DFT results

## zinc blende GaSb
DFT-PBE results
cell volume per atom: 30.0 Å³/atom